Simulation summary

near-interface Ga_Hf in an a-HfO$_{2}$/a-InGaZn$_{4}$O$_{7}$ stack, 0.4 Å into the amorphous HfO2 from interface 2, at a site bonded to 7 O
functional: HSE06
remark: one site in one model
net spin moment (charge state 0): 1 μB
length of the Ga atom's shortest bond, to O (charge state 0): 1.875 Å
intrinsic atomic orbital (IAO) charge of the Ga atom (charge state 0): 1.00 e
largest Hirshfeld spin of one atom, on O (charge state 0): 0.77 μB

interstitial H near the interface of SiO2 on the polar faces of 4H-SiC (model 3), 1.2 Å into the amorphous SiO2 from interface 1, the Si face, (0001), of 4H-SiC against SiO2, bonded to 1 C at charge +1, bonded to 1 Si at charge -1
functional: HSE06
remark: one site in one model
net spin moment (charge state -1): 0.00 μB
length of the H atom's shortest bond, to Si (charge state -1): 1.470 Å
intrinsic atomic orbital (IAO) charge of the H atom (charge state -1): -0.11 e

V_O–N pair near the monoclinic HfO$_{2}$(001)/amorphous SiO$_{2}$ heterointerface, 0.8 Å into the monoclinic HfO2 from interface 2
functional: HSE06
remark: one site in one model
net spin moment (charge state +2): 1 μB
length of the N atom's shortest bond, to O (charge state +2): 1.327 Å
intrinsic atomic orbital (IAO) charge of the N atom (charge state +2): -0.27 e
largest Hirshfeld spin of one atom, on N (charge state +2): 0.59 μB

oxygen interstitial (O_i) in the vicinity of the Al$_{2}$O$_{3}$–4H-SiC(0001) interface, 5.2 Å into the amorphous Al2O3 from interface 2, the C face, (000-1), of 4H-SiC against Al2O3, bonded to 2 Al at charge 0, bonded to 3 Al at charge -2
functional: HSE06
remark: one site in one model
net spin moment (charge state -1): 1 μB
length of the O atom's shortest bond, to Al (charge state -1): 1.875 Å
intrinsic atomic orbital (IAO) charge of the O atom (charge state -1): -0.64 e
largest Hirshfeld spin of one atom, on O (charge state -1): 0.48 μB

regular As-As bond with added H and OH near the interface of Al2O3 on As-terminated In0.5Ga0.5As(001), 1.2 Å into the In0.5Ga0.5As from interface 1, the upper As-terminated (001) face of In0.5Ga0.5As against Al2O3
functional: HSE06
remark: one site in one model
net spin moment (charge state -2): 0.00 μB

N vacancy with added O near the interface of SiO2 on Si3N4 (model 2), 0.0 Å into the amorphous Si3N4 from interface 1
functional: HSE06
remark: one site in one model
net spin moment (charge state 0): 1 μB
length of the O atom's shortest bond, to Si (charge state 0): 1.608 Å
intrinsic atomic orbital (IAO) charge of the O atom (charge state 0): -0.91 e
largest Hirshfeld spin of one atom, on Si (charge state 0): 0.62 μB

a Si vacancy near the interface of Si3N4 on Si(111), 1.7 Å into the Si from interface 1, at a site bonded to 4 Si
functional: HSE06
remark: one site in one model; the defect moves or rebonds away from this site
net spin moment (charge state +1): 1 μB
shortest distance across the vacancy, Si-Si (charge state +1): 3.08 Å
largest Hirshfeld spin of one atom, on Si (charge state +1): 0.50 μB

an As dangling bond (backed by two Ga and one As) with Se in place of the As near the interface of Al2O3 on As-terminated GaAs(001), 1.2 Å into the GaAs from interface 2, the lower As-terminated (001) face of GaAs against Al2O3
functional: HSE06
remark: one site in one model
net spin moment (charge state -2): 0.00 μB
length of the Se atom's shortest bond, to Ga (charge state -2): 2.422 Å
intrinsic atomic orbital (IAO) charge of the Se atom (charge state -2): -0.23 e

O vacancy with 2 H atoms added near the interface between orthorhombic Hf$_{0.5}$Zr$_{0.5}$O$_{2}$(100) and amorphous SiO$_{2}$, 5.7 Å into the amorphous SiO2 from interface 1
functional: HSE06
remark: one site in one model; the passivant doesn't stay bonded at the defect
net spin moment (charge state +4): 0.00 μB

one Br atom on free-standing graphene with a divacancy whose 4 rim atoms are replaced by N and O in turn, where it lands
functional: RPBE-D3(0) on r²SCAN+rVV10 geometries
net spin moment: 0.91 μB

one B atom on free-standing monolayer h-BN with a 21.8° tilt boundary of pentagons and heptagons, with B-B bonds, the relaxed defect's two sides differ, and one is called the upper, where it lands from above
functional: HSE06-D3(BJ) on r²SCAN+rVV10 geometries
remark: bonds of the sheet break open
net spin moment: 1 μB

interstitial oxygen close to the interface of SiO$_{2}$ with the (001) face of silicon (model 3), 6.7 Å into the Si from interface 2, bonded to 2 Si at charge 0
functional: HSE06
remark: one site in one model
net spin moment (charge state 0): 0.00 μB
length of the O atom's shortest bond, to Si (charge state 0): 1.607 Å
intrinsic atomic orbital (IAO) charge of the O atom (charge state 0): -0.92 e